Simulation summary

Compound, Space group, Case, Theory, Remark, Result
Fe5Co2Sn, I4/mmm, -, MACE-MPA-0 (machine-learned potential), doubtful: it relaxed to a cell whose proportions differ from the given one's by over 8%, C44 106.7 GPa; Poisson's ratio (Voigt–Reuss–Hill average) 0.315; longitudinal wave speed cL in a polycrystal 5.238 km/s; polycrystalline transverse sound velocity 2.723 km/s; elastic Debye temperature θD 388.4 K
O, C2/m, at 4.5 GPa, HSE06+D3(BJ), doubtful, reciprocal of the direction-averaged inverse hole effective mass 1.927 m0
ScCo2, Fd-3m, no spin, r²SCAN, doubtful: it includes the strain energy of another functional's geometry, energy difference ΔE relative to the calculation started from ferromagnetic (FM) order 197.1 meV per Co atom
AlAs2In, No. 156, biaxially strained by -1% in the (11-20) plane, HSE, -, volume per atom 25 Å^3/atom
Co3Fe2MnNi2, No. 115, -, LDA, not the ground state; doubtful, element-resolved orbital moment for the most magnetic element 0.054 Bohr magnetons; Poisson's ratio (Voigt–Reuss–Hill average) 0.262; longitudinal wave speed cL in a polycrystal 6.669 km/s; polycrystalline transverse sound velocity 3.786 km/s; elastic Debye temperature θD 578.9 K
DyGa3InTi2, No. 42, -, MACE-MPA-0 (machine-learned potential), -, volume per atom 19 Å^3/atom
C2Si7Sn, No. 8, -, MACE-MPA-0 (machine-learned potential), -, K0 88 GPa
CoV3, No. 223, "+2% equibiaxial strain in (110), other strain components zero", GGA-PBEsol, -, calculated electronic band gap 0.0 eV
Ga4InP3Sb2, No. 44, +1.6% uniaxial strain parallel to [001], r²SCAN, -, strain-induced change in total energy 1.486 meV/atom; uniaxial tensile stress (negative in compression) 1.286 GPa
Hf3S2SeTe3, No. 146, -, r²SCAN, -, median photon energy of the optical transitions 2.075 eV
Al6Cu3Ru, No. 156, -, mBEEF, -, average DOS within approximately ±0.2 eV of the Fermi level 0.197 states/eV per atom
Al2Ga6P5Sb3, No. 160, biaxially strained by +1.6% in the (11-20) plane, r²SCAN, -, strain along the (11-20) plane normal -0.847 %